DFT results

According to ωB97X-D3(BJ), gaseous Mg(thd)⁺ (singlet, cation of: (2,2,6,6-tetramethyl-3,5-heptanedionato)magnesium) has a center–ligand internuclear distance R(Mg–O) of 1.843 Å and a bond angle ∠(O–Mg–O) of 103 degrees.
According to RPBE//r2SCAN+rVV10, the etch step *NbCl3 + *Cl → NbCl4(g) (the Nb is an adatom, and takes Cl from the terrace) on (110) surface of niobium carrying 4.9 Cl per nm² on the terrace (1.23 nm² cell) (remark: not checked against measurements; the open-shell product is less sure) has an energy of reaction with the products at infinite separation of 2.37 eV, an E<sub>des</sub>(product) of 1.94 eV and a desorption energy of the gaseous product relative to its most stable adsorbed state found of 2.42 eV.
According to DD-r2SCAN, a hydrogen interstitial defect adjacent to a carbon substitutional in diamond cubic elemental silicon (in its lowest form at each charge) has a lowest eigenvalue of the elastic dipole tensor in charge state 0 (positive for lattice expansion) of -11.6 eV, a second-largest principal component of the elastic dipole tensor for charge state 0 (positive if the defect expands the lattice) of -11.6 eV and a maximum eigenvalue of the elastic dipole tensor P<sub>ij</sub> for q = 0 (positive = expansive) of 4.3 eV.
At the CCSD(T)//ωB97X-D3(BJ) level, the reaction B<sub>2</sub>(OH)<sub>4</sub>(g) + e⁻ → HOBB(OH)<sub>2</sub>(g) + OH⁺(g) + 2e⁻ (parent molecule: tetrahydroxydiboron) (remark: not checked against measurements) shows a 0 K thermochemical threshold energy of 19.25 eV.
At the PBEsol ΔSCF on r2SCAN+rVV10 geometries level, a C atom (in C2H2; bonded to H and C, and to 3 Mo of the surface; one of 2 alike) of reacted C2H4 (split into C2H2 (on Mo) and 2 × H (on Mo)) on adsorbate-free Mo (110) facet (coverage 0.89 per nm²) (remark: not checked against measurements; other products may be lower) shows a chemical shift of the carbon 1s binding energy relative to C with 2 H and one C as neighbours in C<sub>2</sub>H<sub>4</sub> vapour after adding the work function of the surface without adsorbate of -2.31 eV.
According to CCSD(T)//ωB97X-D3(BJ), the gas-phase dissociative ionization e⁻ + Se(iPr) → Se⁺ + iPr + 2 e⁻ (remark: not checked against measurements) has a 0 K thermochemical threshold energy of 12.12 eV.
At the transition-state theory on r2SCAN-D4//PBE0-D3(BJ) level, the gas-phase reaction GeMe3(NiPr2) → GeHMe3 + iPrN=CMe2 (remark: not checked against measurements) shows a decadic logarithm of k∞ in s⁻¹ at a temperature of 200 °C of -17.1, a decadic logarithm of k∞ in s⁻¹ at a temperature of 300 °C of -11.8 and a decadic logarithm of k∞ in s⁻¹ at a temperature of 400 °C of -8.1.
According to DFT (r2SCAN), a Zn atom (bonded to 4 O; 2.99 Å from the defect) at an O vacancy holding one H (charge +1; as H on metal; the missing O was bonded to 2 In and 1 Zn; nearest metals In at 1.9 Å, In at 2.0 Å, In at 3.2 Å, Zn at 3.4 Å and In at 3.4 Å) in InGaZnO<sub>4</sub> in a low-density amorphous state at 5.53 g/cm³ (remark: such values missed their lab check; a learned potential made the glass; includes a lasting rearrangement of the glass) has a nuclear quadrupole coupling constant C_Q of ⁶⁷Zn of -13.1 MHz and a η<sub>Q</sub> of 0.60.
At the rev-vdW-DF2//r2SCAN+rVV10 level, MoCl5 adsorbed on a full inhibitor layer of pentanenitrile (bound by BuCN → C5H8N* + ½ H2; 2.7 per nm²), less one molecule per cell, on bare (110) face of tungsten (1.48 nm² cell) (remark: not checked against measurements; its electronic state is in doubt) shows an adsorption energy of the intact molecule, negative when bound of -4.36 eV.
At the hybrid DFT (HSE06) level, a Hf atom (bonded to 6 O at 1.96 to 2.16 Å; 6.0 Å into the amorphous HfO2 from the interface) in a stack of amorphous HfO<sub>2</sub>/amorphous InGaZn<sub>4</sub>O<sub>7</sub> heterostructure (remark: one small model of the interface) shows a hafnium partial atomic charge (IAO scheme, ground state) of 1.50 e.
According to r2SCAN-D4//ωB97X-D3(BJ), the gas-phase dissociative ionization e⁻ + RuMeCl3 → RuMeCl2⁺ + Cl + 2 e⁻ (remark: not checked against measurements; a ground state's spin is unsure) has a 0 K thermochemical threshold energy of 11.62 eV.
At the r2SCAN+SOC level, TiAl3-type HfGa<sub>3</sub> (remark: not checked against measurements) shows a resistivity–mean free path product for transport along a, constant-λ approximation of 14.6 ×10⁻¹⁶ Ω m², a resistivity–mean free path product for transport along c, constant-λ approximation of 16.3 ×10⁻¹⁶ Ω m² and a product of bulk resistivity and electron mean free path, averaged over current directions, with constant mean free path of 15.1 ×10⁻¹⁶ Ω m².
According to ωB97M-V/SMD//B3LYP-D4 with no outer waters, [AuCl(OH)(H<sub>2</sub>O)<sub>2</sub>]+ in water (square planar, singlet) has an E<sub>HOMO</sub> of -11.157 eV, an ε<sub>LUMO</sub> (orbital may be diffuse) of -2.060 eV, a ΔG<sub>solv</sub> (implicit solvent) of -345.4 kJ/mol and a dipole moment relative to the centre of mass of 9.27 D.
At the r2SCAN+rVV10 level, single Ni atom on freestanding monolayer 1H-WS<sub>2</sub> with a V_W defect (where it lands) shows a Bader charge of Ni of 0.58 e, a Ni magnetic moment (Hirshfeld) of 0.00 μB, a net magnetic moment (spin) of 0 μB, a r<sub>min</sub>(Ni–S) of 2.21 Å and a r<sub>min</sub>(Ni–W) of 2.77 Å.
At the r2SCAN+rVV10 level, B3 (zinc blende) GaN substitutionally doped with 4.17 cation% Be and 4.17 anion% O (stress-free, one quasi-random Ga46Be2N46O2 cell) shows an effective coordination number around O of 3.8 and an average bond length of O of 1.993 Å.
At the RPBE//rev-vdW-DF2 level, the decomposition step of surface-bound cyclic CCCHCHCH to cyclic CCCCHCH plus adsorbed H on Al/Ir-terminated IrAl(110) (remark: not checked against measurements) shows a reaction energy with each species adsorbed separately of 1.49 eV.
According to rev-vdW-DF2, atomic C adsorbed on Si-terminated CoSi2(111) precovered with 16.1 Si per nm² (1.12 nm² cell) (remark: this method missed its lab check on clean surfaces; the surface itself rearranges) has an E<sub>form</sub> using CH<sub>4</sub> gas and H<sub>2</sub> gas as references of 2.77 eV and an adsorption energy difference from the bare surface (positive if weaker) of -0.06 eV.
According to DFT (r2SCAN), an O vacancy holding one H (charge +1) in a-Ga-Zn-O (cation ratio Ga:Zn = 1:5) (remark: not checked against measurements; a learned potential made the glass; without the cell's charged background, about 0.2 eV higher per unit of positive charge; with the core hole its sign may differ; some sites include a lasting rearrangement of the glass) has an initial-state O 1s core-electron binding energy shift (ΔCEBE) from the same atoms in the defect-free host, averaged over O within 4 Å of the defect, mean of 6 sites sampled of 0.10 eV, an initial-state ΔE<sub>B</sub>(O 1s) (mean for the defect's O neighbors within 4 Å, referenced to the same atoms in the defect-free cell, lowest of 6 sites) of -0.10 eV and an initial-state O 1s ⟨E<sub>B</sub>(with defect) − E<sub>B</sub>(without defect)⟩ over the same O atoms within 4 Å of the defect (maximum of 6 sites) of 0.22 eV.
At the HSE06 on r2SCAN geometries level, an O atom (bonded to 1 Ga and 2 Zn; 3.35 Å from the defect) at an O vacancy holding one H (charge -1; as H on metal; the missing O was bonded to 1 In, 1 Ga and 2 Zn; nearest metals Zn at 1.9 Å, Zn at 1.9 Å, In at 2.5 Å, Ga at 2.9 Å and In at 3.4 Å) in amorphous In-Ga-Zn oxide (In:Ga:Zn = 1:1:2) (remark: such values missed their lab check; a learned potential made the glass; it may ionize in a larger cell; metals trap two of the electrons, and in HSE06 such forms are almost never as stable as charge +1; includes a lasting rearrangement of the glass) shows an oxygen-17 quadrupolar coupling C_Q of -3.28 MHz.
According to LAK, CaCu5-type LaCu5 (P6/mmm) (r2SCAN structure) has a ballistic conductance per unit area across the (0001) plane of 0.903 ×10¹⁵ S/m², a ballistic conductance per unit area across the (10-10) plane of 0.582 ×10¹⁵ S/m², a ballistic conductance per unit area across the (11-20) plane of 0.592 ×10¹⁵ S/m² and a ballistic conductance per unit area across the (10-11) plane of 0.831 ×10¹⁵ S/m².
At the HSE06 on r2SCAN geometries level, an In atom (bonded to 6 O; 2.34 Å from the defect) at interstitial H (charge -1; as a hydroxyl; nearest metals In at 2.3 Å, Zn at 2.5 Å, In at 2.6 Å, Zn at 2.8 Å and In at 2.9 Å) in In-Ga-Zn oxide (amorphous, 4:2:3 metal atomic ratio) (remark: such values missed their lab check, which had only other elements; a learned potential made the glass; metals trap two of the electrons, and in HSE06 such forms are almost never as stable as charge +1; includes a lasting rearrangement of the glass) shows a ¹¹⁵In NMR quadrupolar coupling parameter C_Q of 202 MHz.
According to r2SCAN+rVV10, pseudomorphic Re/Rh(110) has an epitaxial strain relative to fcc (110) at the same volume per atom (positive = tensile) of -2.4 %.
According to DFT (r2SCAN), vacant O site near the boundary between non-crystalline Al<sub>2</sub>O<sub>3</sub> and non-crystalline SiO<sub>2</sub> (0.6 Å into the amorphous Al2O3 from interface 1, total charge 0, reaction: the O vacancy + H2 → 2 H on its cations) (remark: one path at one site in one model; not checked against measurements) has an IS energy referenced to the separated reactants, neutral site and gas-phase H<sub>2</sub> of 0.70 eV, an E<sub>TS</sub> relative to neutral site + H<sub>2</sub>(g) of 1.36 eV and a final-state energy relative to the isolated neutral site and gas-phase H<sub>2</sub> of -0.46 eV.
At the DFT-PBEsol level, interstitial B in 3C-SiC (F-43m) (charge +3) shows an isotropic on-site force constant of B of 11.6 eV/Å².